First-principles data

low-density amorphous InGaZnO4 (5.24 g/cm³), O atom (bonded to 3 In and 1 Zn at 1.93 to 2.45 Å), defect-free, quenched sample 1 | r2SCAN with semicore states (remark: such values missed their lab check; a learned potential made the glass) | oxygen-17 quadrupolar coupling C_Q: 3.66 MHz